monoclinic HfO2, pair made of nitrogen at an interstitial site and a sulfur-for-oxygen substitution by DFT-HSE06 (remark: S_O–N_i(+8) may not be converged; S_O–N_i can rearrange into a lower defect; a level of S_O–N_i may be missing) => total magnetization for charge state q = +8 1 μB